## Th₄N₄Cl₃F (space group Cm, monoclinic)
r2SCAN results
average distance between F and its 10 nearest neighbours: 3.241 Å
average distance between Cl and its 10 nearest neighbours: 3.457 Å

## Th₄N₄ClF₃ (space group Cm, monoclinic)
r2SCAN results
average distance between F and its 10 nearest neighbours: 3.042 Å
average distance between Cl and its 10 nearest neighbours: 3.164 Å